formula; system; method; remark; excess energy per surface area (mean of both faces, relative to the crystal and free H2O at 0 K) [J/m²]; energy relative to the bulk monoclinic (P21/c) phase and free H2O at 0 K [meV per cation]
a free-standing (001) film of 6 cation layers cut from tetragonal (P42/nmc) ZrO2; indexed on a 3.6 × 3.6 × 5.2 Å cell, with 2 H2O taken up on each face per 26 Å² cell; PBEsol on r²SCAN+rVV10 geometries; "not checked against measurements; the film left that phase as it relaxed, and what it became depends on the search"; -0.378; -22.9